Mg2ZnCl6, ultrathin sheet; HSE06@PBE; electron affinity χ: 2.80 eV